Calculated properties

| formula | space group | system | method | remark | net spin magnetisation per cell [μB] |
|---|---|---|---|---|---|
| Fe4Co4PtNi | P4mm, #99 | Mo-for-Fe substitution (MoFe) (site 1 of 4), 1 in every 16 substituted | r2SCAN+rVV10 | doubtful | 78.68 |